First-principles data

## bare hexagonal La2O3(0001) after exchange of 1.7 O/nm², each for 2 F, 1.20 nm² surface cell
HSE06//r2SCAN+rVV10 results
valence-band maximum (VBM) of the upper half-slab on the absolute vacuum scale: -6.55 eV
E_CBM − E_vac for the slab's top half: -1.17 eV

## Si(111), with one OH on each top Si atom, after replacing 7.8 OH per nm² by F, 1.15 nm² cell
r2SCAN+rVV10 results
remark: this method missed its lab check on level shifts
valence-band maximum (VBM) of the upper half-slab on the absolute vacuum scale: -6.68 eV
E_CBM − E_vac for the slab's top half: -5.52 eV

## GaN(10-10) with OH singly capping each uppermost Ga and H singly capping each uppermost N, 2.0 OH per nm² of which are substituted by Br, 0.99 nm² surface cell
r2SCAN+rVV10 results
valence-band maximum (VBM) of the upper half-slab on the absolute vacuum scale: -7.01 eV
E_CBM − E_vac for the slab's top half: -4.07 eV

## initially bare rutile SnO2(110), after replacing 3.1 O per nm² by S, 1.29 nm² cell
HSE06//r2SCAN+rVV10 results
remark: sensitive to the slab's thickness
valence-band maximum (VBM) of the upper half-slab on the absolute vacuum scale: -7.46 eV
E_CBM − E_vac for the slab's top half: -5.87 eV